When OH on Rh(111) with 6.0 preadsorbed CH$_{3}$C per nm² (A = 1.01 nm²) is calculated with optB88-vdW//rev-vdW-DF2 (remark: the same calculation in rev-vdW-DF2 missed its lab check on clean surfaces), the formation energy relative to H$_{2}$O(g) and H$_{2}$(g) is 0.12 eV and the ΔΔE_ads vs. clean surface (positive = weaker binding) is 0.16 eV.

When CN adsorbed on Si-terminated hexagonal MoSi2(10-11) is calculated with rev-vdW-DF2 (remark: this method missed its lab check; the surface itself rearranges), the formation energy relative to CH$_{4}$(g), NH$_{3}$(g) and H$_{2}$(g) is 1.90 eV.

When NH$_{2}$NH on Mo(110) with 1.7 preadsorbed (CH$_{3}$)$_{3}$CN per nm² (A = 1.75 nm²) is calculated with rev-vdW-DF2 (remark: this method missed its lab check on clean surfaces), the formation energy relative to NH$_{3}$(g) and H$_{2}$(g) is -0.33 eV.

We ran HISS on V_O near the a-ZrO$_{2}$/a-SiO$_{2}$ interface (in a-ZrO$_{2}$ 5.6 Å from interface 1, at a site bound to 3 Zr, Fermi energy at the a-ZrO$_{2}$ valence-band edge, against the isolated O$_{2}$ molecule) (remark: one site in one model; a lower structure may be missing; not checked against measurements) and found that its E^f (q = +2) is -3.17 eV.